At the r2SCAN+rVV10 level, a threefold-coordinated N with a dangling bond (bonded to three Ga) near SiO2/GaN interfaces on polar GaN faces (0.8 Å into the GaN from interface 2, the N face, (000-1), of GaN against SiO2, total charge 0, reaction: N• + H2 → N-H + H) (remark: one path at one site in one model; not checked against measurements) shows a ΔETS vs. DB⁰ + H2(g) of 0.50 eV, a relative energy of the final state (zero: separated neutral dangling bond and H2 gas molecule) of -0.17 eV and a ΔE(∞), reactants and products each at infinite separation of -0.23 eV.